{"compound": "Nb3PoAt7", "space_group": "P3m1", "method": "r2SCAN+rVV10", "electron occupation of the 4d subshell per niobium atom": 4.2, "DOS-weighted average of E − E_VBM over occupied Nb 4d states [eV]": -1.91, "electron occupation of the 6p subshell per polonium atom": 4.1, "DOS-weighted average of E − E_VBM over occupied Po 6p states [eV]": -2.43, "electron occupation of the 6p subshell per astatine atom": 5.1, "DOS-weighted average of E − E_VBM over occupied At 6p states [eV]": -2.84}
{"compound": "C30H18CuN2O8Re2S10", "space_group": "P-1", "method": "r2SCAN+rVV10", "electron occupation of the 2p subshell per nitrogen atom": 3.5, "DOS-weighted average of E − E_VBM over occupied N 2p states [eV]": -6.41, "electron occupation of the 1s subshell per hydrogen atom": 0.7, "DOS-weighted average of E − E_VBM over occupied H 1s states [eV]": -7.45, "electron occupation of the 3d subshell per copper atom": 9.7, "DOS-weighted average of E − E_VBM over occupied Cu 3d states [eV]": -1.44}
{"compound": "SrPbTi2O6", "space_group": "Amm2, #38", "method": "DFT-r2SCAN", "electron occupation of the 6s subshell per lead atom": 1.8, "DOS-weighted average of E − E_VBM over occupied Pb 6s states [eV]": -5.47, "electron occupation of the 6p subshell per lead atom": 0.9, "DOS-weighted average of E − E_VBM over occupied Pb 6p states [eV]": -3.55, "electron occupation of the 3d subshell per titanium atom": 2.0, "DOS-weighted average of E − E_VBM over occupied Ti 3d states [eV]": -3.66}
{"compound": "Mg2GaSn", "space_group": "P4/mmm, #123", "method": "DFT-r2SCAN", "electron occupation of the 5p subshell per tin atom": 3.4, "Sn 5p-band center vs. EF (occupied states) [eV]": -3.02}
{"compound": "Mn2Ti3W(PO4)6", "space_group": "R3, #146", "method": "r2SCAN+U", "electron occupation of the 3p subshell per phosphorus atom": 1.0, "DOS-weighted average of E − E_VBM over occupied P 3p states [eV]": -7.62, "electron occupation of the 2p subshell per oxygen atom": 5.0, "DOS-weighted average of E − E_VBM over occupied O 2p states [eV]": -5.39}
{"compound": "Ba3Sc2HfO9", "space_group": "P-3m1, #164", "method": "DFT-r2SCAN", "electron occupation of the 5p subshell per barium atom": 5.9, "Ba 5p-band center vs. EF (occupied states) [eV]": -10.42, "electron occupation of the 3d subshell per scandium atom": 1.2, "Sc 3d-band center vs. EF (occupied states) [eV]": -2.13, "electron occupation of the 5d subshell per hafnium atom": 1.8, "Hf 5d-band center vs. EF (occupied states) [eV]": -2.57}
{"compound": "YbNiSn", "space_group": "Pnma, #62", "method": "DFT-r2SCAN", "electron occupation of the 5s subshell per tin atom": 1.2, "Sn 5s-band center vs. EF (occupied states) [eV]": -7.79, "electron occupation of the 5p subshell per tin atom": 2.9, "Sn 5p-band center vs. EF (occupied states) [eV]": -2.70}
{"compound": "BaAu4Al4", "space_group": "P42/nmc, #137", "method": "DFT-r2SCAN", "electron occupation of the 5p subshell per barium atom": 6.0, "Ba 5p-band center vs. EF (occupied states) [eV]": -13.63, "electron occupation of the 5d subshell per gold atom": 9.6, "Au 5d-band center vs. EF (occupied states) [eV]": -5.40, "electron occupation of the 3p subshell per aluminum atom": 2.4, "Al 3p-band center vs. EF (occupied states) [eV]": -3.52}
{"compound": "VCo2Ga3", "space_group": "P4/mmm, #123", "method": "DFT-r2SCAN", "electron occupation of the 3d subshell per vanadium atom": 4.0, "V 3d-band center vs. EF (occupied states) [eV]": -1.67, "electron occupation of the 3d subshell per cobalt atom": 8.0, "Co 3d-band center vs. EF (occupied states) [eV]": -1.76, "electron occupation of the 4s subshell per gallium atom": 1.0, "Ga 4s-band center vs. EF (occupied states) [eV]": -7.55}
{"compound": "Sr3Au11", "space_group": "Immm, #71", "method": "DFT-r2SCAN", "electron occupation of the 5d subshell per gold atom": 9.8, "Au 5d-band center vs. EF (occupied states) [eV]": -4.20}
{"compound": "Mn2NiSi", "space_group": "F-43m", "method": "DFT-r2SCAN", "electron occupation of the 3d subshell per manganese atom": 5.8, "Mn 3d-band center vs. EF (occupied states) [eV]": -3.16, "electron occupation of the 3d subshell per nickel atom": 8.9, "Ni 3d-band center vs. EF (occupied states) [eV]": -2.37, "electron occupation of the 3p subshell per silicon atom": 3.4, "Si 3p-band center vs. EF (occupied states) [eV]": -4.59}
{"compound": "Pd3RhTe2", "space_group": "Ibam, #72", "method": "DFT-r2SCAN", "electron occupation of the 4d subshell per palladium atom": 9.3, "Pd 4d-band center vs. EF (occupied states) [eV]": -2.78, "electron occupation of the 4d subshell per rhodium atom": 8.4, "Rh 4d-band center vs. EF (occupied states) [eV]": -2.72, "electron occupation of the 5s subshell per tellurium atom": 1.8, "Te 5s-band center vs. EF (occupied states) [eV]": -12.57}